Calculated properties

PtAuSn$_8$ intermetallic (C2), neutral platinum-on-tin antisite (Pt$_{Sn}$) (site 2 of 2), 30-atom supercell
functional: GGA-PBEsol
density of states within about 0.4 eV of the Fermi level: 0.422 states/eV per atom

Hf$_2$N$_2$S (P6$_3$/mmc), carbon at the nitrogen position (C$_{N}$), sublattice concentration 1/12
functional: GGA-PBE
calculated widest gap near the Fermi level: 0.734 eV
calculated gap between filled and empty levels: 0.000 eV